AuInSn in P4/nmm was studied in MS0, where its volume equals 22.4 Å3/atom. Within CHGNet 0.3.0 (machine-learned potential), rhombohedral AlBAs₂ in R3m (P = 10 GPa) is found to have a volume of 16.4 Å3/atom. Within vdW-DF, Ta4VC2N3 in P3m1 is found to have a volume of 11.1 Å3/atom. Within PBEsol+D3(BJ)+U, tetragonal Cd₅ZnO₆ in P4̄m2 is found to have a volume of 18.4 Å3/atom. Within PET-OMat-S (machine-learned potential), orthorhombic Ga₂AlNSb₂ in Imm2 is found to have a volume of 21.8 Å3/atom. cubic TiRuIrGa in F4̄3m was studied in PET-OMAD-S (machine-learned potential), where its volume equals 13.8 Å3/atom. TaNiSi in P-62m was studied in PBEsol, where its volume equals 13.2 Å3/atom. Within HSE06, monoclinic Cd₂ZnO₃ in Cc is found to have a volume of 14.7 Å3/atom.